Simulation summary

Within LDA, a (100) slab of Al2Ni2Y (I4/mmm, #139) (d_slab = 4.0 Å) is found to have a density of electronic states g(E) within roughly 0.2 eV on either side of the Fermi level of 0.694 states/eV per atom.
Within r2SCAN+rVV10, AgCs2CuO4 (Amm2, #38) (remark: doubtful) is found to have an electron effective mass of 3.54 m0.
Within rev-vdW-DF2, a neutral W monovacancy (V_W) (next to 3 Mo and 5 W) in MoTaW4 (P21/m, #11) (supercell size: 24 atoms, reference: pure elements) (remark: doubtful: it includes the strain energy of another functional's geometry) is found to have an energy of formation of 4.5 eV.
The (100) surface of NiCu (Pnma) (7.0 Å film) was studied in r²SCAN, where its density of electronic states g(E) within roughly 0.2 eV on either side of the Fermi level equals 0.692 states/eV per atom, its spin polarisation in the vicinity of the Fermi level equals -54.64 % and its maximum spin magnetic moment on a single atom equals 0.867 Bohr magnetons.
Within r2SCAN+SOC, a neutral W monovacancy (V_W) (site 3 of 3) in TaW7 (R-3m, #166) (in the tungsten-rich limit, using a cell of 32 atoms) (remark: doubtful: it includes the strain energy of another functional's geometry) is found to have an energy of formation of 4.4 eV.
The (110) surface of Fr2TlRhF6 (Fm-3m) (9.8 Å film) was studied in HSE06, where its electron affinity χ equals 2.6 eV.
Co2CuHf3 (P4/mmm, #123) was studied in HSE06 (remark: doubtful: it includes the strain energy of another functional's geometry), where its heat of formation equals 0.0 eV atom⁻¹.
A neutral Sr monovacancy (V_Sr) in Ga3Pd2Sr (P6/mmm, #191) (supercell of 36 atoms) was studied in BEEF-vdW, where its density of electronic states g(E) within roughly 0.4 eV on either side of the Fermi level equals 0.496 states/eV per atom.
A (11-20) slab of Ga2Ru3V3 (R3m, #160) (d_slab = 10.5 Å) was studied in PET-OMAD-S (machine-learned potential), where its surface formation energy equals 2.3 J m⁻².
AuPt4 (I4/m, #87) was studied in r²SCAN, where its heat of formation equals 0.0 eV atom⁻¹.
Ir substituting for Mg in geikielite (MgTiO3) (R-3) (1 in 8) was studied in HLE16, where its theoretical largest energy gap near the Fermi level equals 1.194 eV and its theoretical energy gap between occupied and unoccupied states equals 0.000 eV. In experiments on undoped MgTiO3 (geikielite, R-3), the band gap is 3.7 eV.
Within EAM (force field), Co2FeNi2Pt5 (P4/mmm, #123) is found to have an isotropic shear modulus μ (Hill approximation) of 60.40 GPa, an E_VRH of 166.1 GPa, an elastic tensor component C11 of 322.2 GPa, an elastic tensor component C12 of 157.2 GPa, an elastic tensor component C13 of 201.0 GPa and an elastic tensor component C33 of 241.0 GPa.
A (110) slab of FeIrRhSc (F-43m, #216) (d_slab = 4.4 Å) was studied in PBEsol+DMFT, where its largest long-lived d-shell local moment in the paramagnetic state equals 2.615 Bohr magnetons and its largest instantaneous d-electron local moment equals 2.834 Bohr magnetons.
A neutral Cu-on-In antisite in CuInS2 (R3m) (28-atom cell, from the pure elements) was studied in WC (remark: doubtful: it includes the strain energy of another functional's geometry), where its energy of formation equals 0.3 eV.
Within optB88-vdW, substitutional Ga on the Sb site (Ga_Sb) in chalcostibite CuS2Sb (Pnma, #62) (substituted fraction x = 1/8) (remark: doubtful: it includes the strain energy of another functional's geometry) is found to have a substitution energy of -0.6 eV.
Within HSE06, the (10-10) surface of W3Mo3Al2 (R32) (10.1 Å film) is found to have a density of electronic states g(E) within roughly 0.2 eV on either side of the Fermi level of 0.461 states/eV per atom.